DFT results

C₂H₆Cl₅TaTe (space group Cmc2₁, orthorhombic), external pressure of 2 GPa | RS-DDH | calculated lowest direct bandgap: 3.375 eV
Fe₅Ga₂Sn (space group I4/mmm, tetragonal) | GGA-PBEsol | electronic density of states near the Fermi level (within about 0.2 eV): 1.006 states/eV per atom | electron spin polarization in an energy window around EF: -46.58 % | highest spin magnetic moment among all atomic sites: 2.595 Bohr magnetons
La₂GaTe (space group R3̄m, rhombohedral) | PET-MAD-S 1.6 (machine-learned potential) | average volume per atom: 33.0 A^3/atom
CaLiBi (space group P6₃/mmc, hexagonal) | r²SCAN+SOC | ΔEf: -0.91 eV per atom
Cd₃Sn₂Se₂Te₃ (space group C2/m, monoclinic), +0.75% equibiaxial strain in (001) | GGA-PBEsol | electronic density of states near the Fermi level (within about 0.2 eV): 0.161 states/eV per atom | strain energy Es: 0.698 meV/atom | mean in-plane normal stress in the tension-positive convention: 0.605 GPa
Al₂Se₃S₂ (space group Cm, monoclinic), [010] axis strained uniaxially by +2% | HSE | calculated lowest direct bandgap: 3.019 eV | directionally averaged hole effective mass (harmonic mean): 1.048 m₀ | strain energy Es: 2.685 meV/atom | σ (uniaxial, tension positive): 1.820 GPa
PdCu4Ag2In2 (space group C2/m) | PET-OMat-S (machine-learned potential) | bulk elastic modulus: 104 GPa
ZrWTi₂Si₄ (space group Pmmm, orthorhombic) | optB88-vdW (remark: doubtful: it includes the strain energy of another functional's geometry) | ΔEf: -0.24 eV per atom
MgAg₂GeSe₄ (space group Fmm2, orthorhombic) | sX-LDA (remark: doubtful: it includes the strain energy of another functional's geometry) | energy per atom referenced to the I4̄ atomic arrangement: 22.67 meV/atom
Pt₂PdSi₂ (space group P4/mbm, tetragonal) | rMS-RPBEl | electronic density of states near the Fermi level (within about 0.2 eV): 0.136 states/eV per atom
Al₃Cu₃SeS₅ (space group P31m, trigonal), same cell size and shape as Sc₃Cu₃SeS₅ | HSE | conduction-band effective mass: 0.37 m₀
Hg2Sn2SeTe3 (space group C2/m) | r²SCAN | ΔEf: -0.19 eV per atom